First-principles data

[r2SCAN+rVV10] triclinic C13H13FO4S in P-1: electron mass (at 18° from [10−1]) = 3.4 m_e, electron mass (along [101]) = 5.2 m_e, electron mass (normal to the ac plane) = 34 m_e